First-principles data

## GeSb2Se2Te2, isolated sheet
HSE06@PBE results
calculated maximum bandgap in the neighbourhood of the Fermi energy: 0.943 eV
calculated HOMO-LUMO energy gap ΔE_HL: 0.943 eV